First-principles data

Q: What does RPBE give for In2SbAs [P-4m2]?
A: The V/N is 33.8 Å³ per atom.

Task: estimate the HSE06 result for calcium metaantimonate [#162] (on the lattice of PbSb2O6).
Answer: calculated lowest direct band-gap energy E_dir 4.621 eV

Q: What does LAK give for AlFeBi2O6 [#146] (remark: not the ground state; doubtful: it includes the strain energy of another functional's geometry)?
A: The E_form is -1.94 eV atom⁻¹.

Q: What does PBE give for Cd2RbKO3 [#166] (at 1 GPa)?
A: The volumetric strain is -9.377 %.